LuAlO3 in No. 167 | r2SCAN | energy above hull 63 meV/atom | cohesive energy 6.84 eV/atom | density 8.41 g/cm³ [experiment: LuAlO3 (perovskite, Pnma): density = 8.34 g/cm³ (single crystal)]
Li2Cu2O(SO4)2 in No. 77 | r2SCAN | energy above hull 3 meV/atom | cohesive energy 4.37 eV/atom | density 3.31 g/cm³
LaScTeO6 in No. 163 | r2SCAN | energy above hull 7 meV/atom | cohesive energy 5.74 eV/atom | density 5.33 g/cm³ | formation energy with spin-orbit coupling -2.704 eV/atom
TlLuS2 in No. 166 | r2SCAN | energy above hull 0.0 meV/atom | cohesive energy 4.76 eV/atom | density 7.35 g/cm³ | formation energy with spin-orbit coupling -1.641 eV/atom